Calculated properties

When B_Be in α-beryllium iodide (with 10% boron) is calculated with PBEsol+D3(BJ), the largest spin moment on one atom is 0.117 μB.
We ran RPBE on a sheet of Fe2AsPTe6 and found that its largest spin moment on one atom is 0.052 μB.
We ran DFT-HSE06 on MnSb2F12 (P-1) and found that its largest spin moment on one atom is 4.282 μB.
When CdMnSe2 (Cm) is calculated with DFT-r2SCAN, the largest spin moment on one atom is 4.305 μB.